## the gas-phase oxidative addition Rh(hfac)(CO)2 + N2H4 → Rh(hfac)(NH2)2(CO)2, hfac: hexafluoroacetylacetonate
r2SCAN-D4//ωB97X-D3(BJ) results
remark: the same calculation in ωB97M-V missed its lab check on activation energies; spin-contaminated
activation enthalpy at 298 K (from separated reactants, singlet path): 144.4 kJ/mol

## bare rutile SnO2(110), etch step *SnF + HF(g) → *SnF-F + H (on 1 O) (HF splitting its H-F bond; once the site has reacted with 1 HF), 1.29 nm² cell
HSE06-D3(BJ)//r2SCAN+rVV10 results
remark: sensitive to the slab's thickness
theoretical gap of the thin slab with its surface states (before the step): 2.42 eV
highest occupied level of the slab (before the step, relative to vacuum): -8.71 eV
lowest unoccupied level of the slab (before the step, relative to vacuum): -6.29 eV
theoretical gap of the thin slab with its surface states (at the transition state): 2.43 eV
theoretical gap of the thin slab with its surface states (with the products adsorbed): 2.40 eV

## hydrogen-passivated Si₀.₅Ge₀.₅(100)-2×1 surface with a single H bonded to every dimer atom, etch step (*Ge)2(*SiH)Ge• + CH3Cl(g) → (*Ge)2(*SiH)GeCl + CH3(g) (the dangling bond taking Cl from CH3Cl), 1.22 nm² surface cell
r2SCAN+rVV10 results
remark: its k-points omit Γ, so the gap may be too wide; one random arrangement of the alloy
lowest unoccupied level of the slab (after the step, with any gaseous product gone, relative to vacuum): -3.72 eV

## (0001)-oriented wurtzite-phase ZnO, surface-hydroxylated to 5.6 bridging OH groups/nm², surface O atom (bonded to Zn, and to Cl of the adsorbate; 0.7 Å above the adsorbate-free surface's top heavy atom) beside reacted ClF3 (split into ClF2 (on O and Zn) and F (on Zn)), areal coverage of 0.92 per square nanometer
r2SCAN on r2SCAN+rVV10 geometries results
remark: the slab has an unscreened polarization field; other products may be lower
Bader charge of O (ground state): -0.82 e

## gas-phase ligand-exchange TS for Hf(C₂H₅)Cl₃ + Zn(C₂H₅)₂ → Hf(C₂H₅)₂Cl₂ + Zn(C₂H₅)Cl, on the singlet potential energy surface
ωB97X-D3(BJ) results
Hf-Cl distance (breaking bond): 2.59 Å
Hf-Cl Mayer bond order (breaking bond): 0.54
Zn-C distance (breaking bond): 2.31 Å
Zn-C Mayer bond order (breaking bond): 0.33
Hf-C distance (forming bond): 2.31 Å
Hf-C Mayer bond order (forming bond): 0.78

## clean m-ZrO₂(1̄11), C atom (bonded to 3 H and N; C-N 1.43 Å; one of 7 alike) of intact adsorbed Sn(NMe2)4, areal coverage of 0.75 per square nanometer
HSE06 ΔSCF on r2SCAN+rVV10 geometries results
remark: its lab check passed, but had no case like this
core-level C 1s binding energy (from the vacuum level of the adsorbate-free surface, calibrated to one measured line): 290.11 eV

## cubic Sc2O3 [Ia-3], Ti migration by the vacancy mechanism, path: the lowest for long-range travel, on Sc's site, paired with a vacancy of Sc, charge -2
HSE06 results
remark: a rival form or path lies close; not checked against measurements
lowest principal value of the saddle's elastic dipole less the ground state's orientation average (positive if it expands the crystal): -4.7 eV
middle principal value of the saddle's elastic dipole less the ground state's orientation average (positive if it expands the crystal): 8.5 eV
highest principal value of the saddle's elastic dipole less the ground state's orientation average (positive if it expands the crystal): 17.8 eV

## alpha-Al₂O₃ [R3̄c, #167], hafnium-hydrogen pair (Hf_Al–Hᵢ), overall spin moment 1 μB when the defect charge is +1, 0 μB when it is 0
r2SCAN + one-dimensional multiphonon theory with HSE06 coupling results
remark: one charge is never the lowest (negative U); such values missed their lab check badly, and real capture can be far faster
direct multiphonon capture cross-section at 300 K (hole capture at charge 0): 7.2e-16 cm²

## OH-terminated SiO₂(101) (α-cristobalite, single silanols, 4.9 OH nm⁻²), etch step (*O)3SiF + HF(g) → (*O)2SiF2 + *OH (HF breaking the Si-O back bond; biaxially strained by +2%), 1.70 nm² surface cell
HSE06-D3(BJ)//r2SCAN+rVV10 results
theoretical gap of the thin slab with its surface states (before the step): 7.63 eV
highest occupied level of the slab (before the step, relative to vacuum): -9.05 eV
lowest unoccupied level of the slab (before the step, relative to vacuum): -1.42 eV
theoretical gap of the thin slab with its surface states (at the transition state): 7.56 eV
theoretical gap of the thin slab with its surface states (with the products adsorbed): 7.53 eV

## clean Cu₂O(111) surface, Si atom (in C3H7Cl2Si; bonded to C and 2 Cl, and to O of the surface) of reacted Si(nPr)Cl3 (split into C3H7Cl2Si (on Cu and O) and Cl (on Cu)), areal coverage of 0.81 per square nanometer
PBEsol ΔSCF on r2SCAN+rVV10 geometries results
remark: its lab check passed, but had no case like this; another termination may be more stable; the surface is metastable, as it has a lower form; includes a rearrangement of the slab; other products may be lower; less sure, as electrons probably drifted into a level that the hole pulls down
core-level Si 2p3/2 binding energy (from the vacuum level of the adsorbate-free surface, calibrated to one measured line): 107.67 eV

## clean Ge(001)-(2×1) surface, band of the rock of SiH2 bonded to C and Ge (mixed with the rock of CH3 bonded to Si; one mode per cell) at the reacting site after the step SiH3CH3(g) → SiH2CH3* + H* (at the two atoms of one dimer (bare Ge and bare Ge)), cell area 2.6 nm²
rev-vdW-DF2 results
remark: not checked against measurements; the product may have lower forms
infrared intensity (per cell, field normal to the surface): 1.0 km/mol

## H-terminated Si(110) (apart from the reaction site), band of the Si-H stretch of SiH bonded to three Si (one mode per cell) beside the reacting site before the step Si2H6(g) → SiH3* + SiH3* (at two bonded surface atoms (bare Si and bare Ge)), cell area 1.3 nm²
r2SCAN+rVV10 results
harmonic wavenumber: 2140 cm-1
anharmonic wavenumber (Morse estimate): 2059 cm-1
harmonic wavenumber with D in place of H: 1539 cm-1

## Ni(111) (clean surface), surface Ni atom (bonded to 9 Ni, and to Mo of the adsorbate; level with the adsorbate-free surface's top heavy atom) beside the adsorbed product of the step MoO2Cl2 → MoO2Cl* + Cl*, areal coverage of 1.20 per square nanometer
r2SCAN ΔSCF on r2SCAN+rVV10 geometries results
remark: its lab check passed, but had no case like this; the product may have lower forms; about the mean of a spin-split line
core-level Ni 2p3/2 binding-energy shift (relative to the substrate's own line): 0.48 eV
initial-state part of the Ni 2p3/2 shift (relative to the substrate's own line): 0.05 eV
final-state (screening) part of the Ni 2p3/2 shift (relative to the substrate's own line): 0.43 eV

## La₂O₃(0001) (hexagonal, hydroxylated, 10.0 OH/nm²), band of the bend of OH bonded to Hf and La (mixed with the bend of OH bonded to three La; one mode per cell) at the reacting site after the step O-H* + O-HfCl3* → (O)2HfCl2* + HCl (earlier: HfCl4 binds at O-H and loses Cl as HCl), cell area 1.2 nm²
rev-vdW-DF2 results
remark: such values missed their lab check in r2SCAN+rVV10; one of several forms of this termination; the product may have lower forms
harmonic wavenumber: 639 cm-1

## amorphous HfO2 on amorphous InGaZn4O7, Ga atom (bonded to 4 O at 1.82 to 1.93 Å; 2.8 Å from the defect's centre; 0.8 Å into the amorphous InGaZn4O7 from the interface) at an O vacancy (charge +2; 0.6 Å into the amorphous InGaZn4O7 from the interface) in a stack
PBEsol ΔSCF on HSE06 geometries results
remark: atoms' shifts narrowly missed their lab check; one small model of the interface; includes a wider rearrangement of the stack
core-level Ga 2p binding-energy shift (relative to the same atom without the defect): 0.12 eV
initial-state part of the Ga 2p shift (relative to the same atom without the defect): 0.16 eV
final-state (screening) part of the Ga 2p shift (relative to the same atom without the defect): -0.04 eV

## a-InZnO (In:Zn = 1:1), O atom (bonded to 1 In and 3 Zn; 3.73 Å from the defect) at interstitial H (charge -1; as a hydroxyl; nearest metals In at 2.6 Å, Zn at 2.6 Å, In at 2.6 Å, In at 2.9 Å and Zn at 2.9 Å)
HSE06 on r2SCAN geometries results
remark: such values missed their lab check; a learned potential made the glass; metals trap two of the electrons, and in HSE06 such forms are almost never as stable as charge +1; includes a lasting rearrangement of the glass
quadrupole coupling C_Q of ¹⁷O: 3.77 MHz